Calculated properties

gaseous FeI2, name: iron diiodide by binary-encounter-Bethe (BEB) theory on Hartree-Fock orbitals with an ωB97M-V threshold (remark: not checked against measurements; its ionization threshold is unsure; Hartree-Fock's electronic state may differ from DFT's) → total electron-impact ionization cross section Q_ion(10 eV) 0.0797 Å², total electron-impact ionization cross section Q_ion(12 eV) 1.45 Å², total electron-impact ionization cross section Q_ion(15 eV) 4.23 Å², total electron-impact ionization cross section Q_ion(20 eV) 7.67 Å², total electron-impact ionization cross section Q_ion(30 eV) 11.4 Å², total electron-impact ionization cross section Q_ion(50 eV) 13.4 Å²
4H-SiC (space group P6_3mc, No. 186), Ni interstitial, 4H polytype, neutral, 1e20 defects/cm³ by r2SCAN + T-matrix and Boltzmann transport (remark: this method missed its lab check) → κ_lat perpendicular to c at 300 K 205 W m-1 K-1, lattice thermal conductivity along the c axis at 300 K 175 W m-1 K-1
Mn at the Cu Σ3 (112)[1-10] symmetric tilt GB (fcc), one solute atom per 0.63 nm² by RPBE (remark: the same calculation in r2SCAN missed its lab check) → segregation energy at the preferred site with respect to the substitutional position in bulk Cu (negative = exothermic) -0.09 eV
transition state of the gas-phase oxidative addition Ru(dmbd)(CO)2 + CH4 → RuH(dmbd)(CH3)(CO)2, singlet path, step 2 of 2; dmbd: 2,3-dimethylbutadiene by ωB97X-D3(BJ) → C–H separation for the bond that undergoes scission in the reaction 1.66 Å, bond order (Mayer) of the C–H bond broken on going from reactants to products 0.26, r_Ru–C (bond formed during the reaction) 2.23 Å, Ru-C Mayer bond order (bond formed by the reaction) 0.71, r_Ru–H (bond formed during the reaction) 1.59 Å, Ru-H Mayer bond order (bond formed by the reaction) 0.64
Sc-substituted wurtzite GaN (37.5% cation-site substitution), stress-free, one quasi-random Ga30Sc18N48 cell, uniform polarization reversal through the layered hexagonal structure by r2SCAN (remark: not checked against measurements) → ferroelectric switching barrier 178.3 meV per formula unit, relative energy of the reversed state (initial state = 0, dopants not redistributed) -0.7 meV per formula unit
IrSi (space group Pnma, No. 62), Si lattice sites left vacant at random, 3.0 per 100 lattice sites, or 6% of the Si sites by PBEsol (remark: part may come from the host's own distortion; a cell changed shape, which a film might not allow) → rms displacement u_rms of atoms from their lattice sites 0.12 Å, largest principal strain against the perfect crystal at equal volume (in any cell, uncertain by up to 2 points) 6.7 %
cubic GaP, Zn replacing Ga, charge -1, no free-carrier scattering, 1e20 defects/cm³ by r2SCAN + T-matrix and Boltzmann transport (remark: this method missed its lab check on dopants that give free carriers; the defect's scattering is probably a little low) → κ_L at 200 K 148 W m-1 K-1, κ_L at 400 K 66.0 W m-1 K-1, κ_L at 600 K 40.4 W m-1 K-1
rutile SnO2(110), hydroxylated with 4.7 terminal OH/nm² and 4.7 bridging OH/nm², reaction O-H* + MoO2Cl2 → O-MoO2Cl* + HCl (first ligand exchange), 1.29 nm² cell by ωB97M-V//r2SCAN+rVV10 (remark: r2SCAN+rVV10 missed its lab check on barriers; sensitive to the slab's thickness) → activation energy from the adsorbed state 0.91 eV, transition-state energy relative to the separated reactants -0.17 eV, reverse activation energy from the adsorbed products 0.27 eV, energetic span of the reaction path, desorption included (largest rise from any state to a later one) 0.91 eV
gas-phase dissociative ionization e⁻ + Nb(NMe2)2 → Nb(NMe2)⁺ + NMe2 + 2 e⁻ by B2GP-PLYP-D3(BJ)//ωB97X-D3(BJ) (remark: not checked against measurements) → thermochemical threshold at 0 K 9.65 eV
amorphous indium gallium zinc oxide with an atomic ratio of In:Ga:Zn = 1:1:4, Zn atom (bonded to 3 O and 1 H; to 4 O without the defect; 1.74 Å from the defect) at an O vacancy holding one H (charge -1; as H on metal; the missing O was bonded to 1 Ga and 2 Zn; nearest metals Ga at 1.9 Å, Zn at 2.0 Å, Zn at 2.5 Å, Zn at 3.5 Å and Zn at 3.6 Å) by LAK on r2SCAN geometries (remark: such values missed their lab check; a learned potential made the glass; metals trap two of the electrons, and in HSE06 such forms are almost never as stable as charge +1; includes a lasting rearrangement of the glass) → nuclear quadrupole coupling constant C_Q of ⁶⁷Zn 16.2 MHz
perovskite SrHfO3 with 1 Sr vacancy and 1 O vacancy in 8 formula units, lowest arrangement found, stress-free, space group Pm, pseudocubic axes a ≤ b ≤ c, single domain at 0 K and fixed strain by LDA (remark: not checked against measurements) → c-axis large-signal dielectric constant κ for a ±1 MV/cm field swing 24.4, c-axis induced polarization at E = 1 MV/cm 2.08 μC/cm², charged energy density for a c-axis field of 1 MV/cm 1.03 J/cm³
SiF3N(CH3)2* → SiF2N(CH3)2* + F* on the Si-terminated tetragonal MoSi2(112) surface by r2SCAN+rVV10//rev-vdW-DF2 (remark: not checked against measurements) → ΔE_rxn (species adsorbed separately) -1.13 eV